Simulation summary

We ran HSE06 on Co2N in Pnnm (+1.8% shear strain between [001] and [100]) and found that its calculated VBM–CBM gap is 0.00 eV. We ran vdW-DF2 on intermetallic Sc3Zn2Cd in #123 (fixed Sc3Zn2In cell) and found that its calculated VBM–CBM gap is 0.00 eV.